Computed values

Q: What does HSE give for Mg on Hf's site near the interface of amorphous HfO2 on amorphous InGaZn4O7 (0.7 Å into the amorphous HfO2 from interface 1, at a site bonded to 5 O) (remark: one site in one model)?
A: The net spin moment (charge state -2) is 0.00 μB, the length of the Mg atom's shortest bond, to O (charge state -2) is 1.935 Å and the intrinsic atomic orbital (IAO) charge of the Mg atom (charge state -2) is 1.62 e.

Q: What does GGA-PBEsol give for the band of the bend of GeH bonded to Ge and two Si (2 modes per cell) at the reacting site after the step SiH3CH3(g) → SiH2CH3* + H* (at the two atoms of one dimer (bare Ge and bare Ge)) on otherwise H-covered Si(001)-2×1 (2.4 nm² cell) (remark: not checked against measurements; the product may have lower forms)?
A: The infrared intensity (per cell, field normal to the surface) is 0.4 km/mol.

Q: What does HSE06 on r2SCAN geometries give for a hydroxyl's O at interstitial H (charge +1) in non-crystalline InGaZnO4 formed by cooling at 270 kelvin per picosecond (remark: such values missed their lab check; a learned potential made the glass; some sites include a lasting rearrangement of the glass)?
A: The size of the quadrupole coupling C_Q of ¹⁷O (mean over the 6 sites where it's bonded to 1 In and 2 Zn) is 5.48 MHz.

Task: estimate the CCSD(T)//ωB97X-D3(BJ) result for the gas-phase ion-pair formation e⁻ + Mg(OH)(acac) → Mg(OH)⁺ + acac⁻ + e⁻ (acac: acetylacetonato) (remark: not checked against measurements).
Answer: thermochemical threshold energy at 0 K 9.85 eV

Q: What does rev-vdW-DF2 give for IrF6(ads) on CO-precovered Ir(111) with a CO areal density of 5.8 × 10^14 cm⁻² (1.03 nm² cell)?
A: The shortest bond from adsorbate Ir to surface Ir is 2.63 Å, the shortest bond from adsorbate F to surface Ir is 2.10 Å and the longest Ir-F bond length within the adsorbate is 2.18 Å.

Task: estimate the HISS result for a Cl atom occupying a C lattice site paired with an As atom occupying a Si lattice site (ClC–AsSi) in 4H-SiC (on the hexagonal site of C and the hexagonal site of Si, net spin 1 μB at charge +1 and 0 μB at charge 0) (remark: depends on the cell's size).
Answer: mass-weighted displacement ΔQ between the charge states (+1/0) 1.02 amu^½ Å and largest displacement of an atom between the charge states (+1/0) 0.13 Å

Q: What does r²SCAN give for Ca on Al's site in NiAl in Pm-3m?
A: The Bader charge of Ca is 1.14 e, the magnetic moment of Ca is 0 μB, the relaxation volume is 12.2 Å³, the shortest Ca-Ni distance is 2.62 Å and the shortest Ca-Al distance is 2.92 Å.

Q: What does r2SCAN+rVV10 give for a neutral In atom on Si's site in hydrogen-terminated Si(001)-2×1 surface with an in-plane strain of −3.0% (2.22 nm² cell) (remark: its k-points omit Γ, so the gap may be too wide)?
A: The highest occupied level of the slab (with In in the top atomic layer, without that site's H, relative to vacuum) is -4.73 eV and the lowest unoccupied level of the slab (with In in the top atomic layer, without that site's H, relative to vacuum) is -3.69 eV.